## C3 Cu1 S6 Ta6 (space group C2/m)
GGA-PBEsol results
crystallographic density D$_x$: 9.600 g/cc
average nearest-neighbour interatomic distance: 2.304 angstrom
unit-cell parameter a: 5.666 angstrom
unit-cell edge length b: 9.815 angstrom
lattice constant c: 8.775 angstrom
conventional-cell β: 102.4 °

## Cu1 In1 Se1 (space group R-3m)
r2SCAN meta-GGA results
crystallographic density D$_x$: 5.844 g/cc
average nearest-neighbour interatomic distance: 2.468 angstrom
unit-cell parameter a: 6.167 angstrom
lattice constant c: 26.64 angstrom
average Se-site bond length (first coordination sphere): 2.271 angstrom

## PbHg2Se2Te (space group P3m1)
r2SCAN meta-GGA results
crystallographic density D$_x$: 9.161 g/cc
unit-cell parameter a: 4.256 angstrom
Hg-site bond length averaged over the 6 nearest neighbours: 2.952 angstrom

## Cd1 Mg3 Se6 Sn2 (space group P4mm)
r2SCAN+rVV10 results
crystallographic density D$_x$: 4.479 g/cc
average nearest-neighbour interatomic distance: 2.656 angstrom
unit-cell parameter a: 5.153 angstrom
lattice constant c: 12.52 angstrom
Se-site bond length averaged over the 4 nearest neighbours: 2.715 angstrom

## Pb3 Se3 Te4 Zn4 (space group R3m)
r2SCAN meta-GGA results
crystallographic density D$_x$: 6.069 g/cc
average nearest-neighbour interatomic distance: 2.693 angstrom
unit-cell parameter a: 4.202 angstrom
lattice constant c: 87.53 angstrom
Pb-site bond length averaged over the 4 nearest neighbours: 3.112 angstrom

## Cd1 Fe1 In5 (space group Ama2)
r2SCAN meta-GGA results
crystallographic density D$_x$: 7.669 g/cc
average nearest-neighbour interatomic distance: 2.828 angstrom
unit-cell parameter a: 9.692 angstrom
unit-cell edge length b: 7.571 angstrom
lattice constant c: 8.762 angstrom
In-site bond length averaged over the 11 nearest neighbours: 3.193 angstrom

## V2S5 (space group Pmmn)
HSE06+D3 results
crystallographic density D$_x$: 2.437 g/cc
average nearest-neighbour interatomic distance: 2.110 angstrom
unit-cell parameter a: 4.271 angstrom
unit-cell edge length b: 13.73 angstrom
lattice constant c: 6.094 angstrom
average S-site bond length (first coordination sphere): 2.248 angstrom
expt.: V2S5 (phase not stated): density 3 g/cm³ (288 to 298 K)

## Bi2 La2 Ni1 Pd1 (space group P-6m2)
GGA-PBEsol results
crystallographic density D$_x$: 9.557 g/cc
average nearest-neighbour interatomic distance: 2.890 angstrom
unit-cell parameter a: 4.616 angstrom
lattice constant c: 8.105 angstrom
Bi-site bond length averaged over the 3 nearest neighbours: 2.665 angstrom